DFT results

formula, space group, functional, volume [Å^3/atom]
BaSrH3NO6, P-6, PBE+D3(BJ), 12